Simulation summary

r2SCAN+U gives BaDy2MnO5 in #62 an electrons per atom (filled shells, O 2p) of 5.1 and a band centre from the valence band top (filled shells, O 2p) of -3.56 eV.